First-principles data

interstitial O at the asymmetric 40.5° grain boundary (5 -14 3)/(-5 -13 6) (Σ23) in bcc Mo (site ranked 63 of 86 from the most stable by a learned potential, 0.66 solute atoms per nm²) was studied in DFT (PBEsol) (remark: not checked against measurements; it moved off that site as it relaxed), where its ΔE_seg (reference: solute at its most stable site in bulk Mo, negative = favourable) equals -1.52 eV.